Computed values

TASK on r2SCAN geometries run on cubic SrTiO₃ (Pm-3m) doped with W on 3.7% of the Ti sites (6.2×10²⁰ cm⁻³), periodic array of neutral dopants, at the undoped r2SCAN lattice, no spin-orbit coupling (remark: not checked against measurements) finished: host-core-aligned shift of the valence band maximum (VBM) with doping = -0.076 eV, spectral weight retained by the valence band edge = 99 %, proportion of the VBM wavefunction residing on W = 0.0 %, ΔE_CBM (doped minus undoped, host cores aligned) = -0.040 eV, Bloch character retained by the conduction band edge = 67 %, W character of the CBM = 15 %